Simulation summary

HgZn5Se2Te4 (P3) by HSE06 -> calculated largest energy gap near the Fermi level 1.404 eV, calculated highest occupied to lowest unoccupied eigenvalue gap 1.404 eV
FrLiWO4 (I-4) by HSE06 -> calculated largest energy gap near the Fermi level 5.936 eV, calculated highest occupied to lowest unoccupied eigenvalue gap 5.936 eV
Ag2TeI4 (I4/m), S substituting for Te, 1 in 4 by M06-SX -> calculated largest energy gap near the Fermi level 2.585 eV, calculated highest occupied to lowest unoccupied eigenvalue gap 2.585 eV
Ta2O5 (Cmmm), V substituting for Ta, 1 in 8 by HSE06 -> calculated largest energy gap near the Fermi level 3.307 eV, calculated highest occupied to lowest unoccupied eigenvalue gap 3.307 eV [measured: undoped Ta2O5 (phase not stated): band gap = 4.0 eV]
CaZn3F8 (Cm) by HSE06 -> calculated largest energy gap near the Fermi level 6.346 eV, calculated highest occupied to lowest unoccupied eigenvalue gap 6.346 eV
ordered GaSe0.625S0.375 (P3m1) by GW (G₀W₀@PBEsol) -> calculated largest energy gap near the Fermi level 1.949 eV, calculated highest occupied to lowest unoccupied eigenvalue gap 1.949 eV
In5AlAs6 (Pm) by HSE06 -> calculated largest energy gap near the Fermi level 0.712 eV, calculated highest occupied to lowest unoccupied eigenvalue gap 0.712 eV
SbTaO4 (Pnna), Mo atom occupying a Ta lattice site, 1 in every 8 substituted by r2SCAN -> calculated largest energy gap near the Fermi level 1.553 eV, calculated highest occupied to lowest unoccupied eigenvalue gap 0.771 eV [measured: undoped SbTaO4 (phase not stated): band gap = 3.7 eV (powder)]